| Formula | System | Theory | Remark | O 1s binding energy shift in the initial-state approximation, relative to the O mean in the pristine film [eV] | Initial-state contribution to the O 1s binding energy shift, referenced to the same atom with no defect present [eV] |
|---|---|---|---|---|---|
| melt-quenched amorphous InGaZnO₄ (quench rate 3 K/ps) | O atom (bonded to 2 Ga and 1 Zn; 3.49 Å from the defect) at an O vacancy holding two H (charge +2; as one H on metal and a hydroxyl; the missing O was bonded to 2 In and 1 Ga; nearest metals Ga at 1.9 Å, In at 2.0 Å, In at 2.3 Å, Ga at 3.3 Å and Zn at 3.6 Å) | r2SCAN | not checked against measurements; a learned potential made the glass; without the cell's charged background, about 0.2 eV higher per unit of positive charge; with the core hole its sign may differ | -0.14 | 0.05 |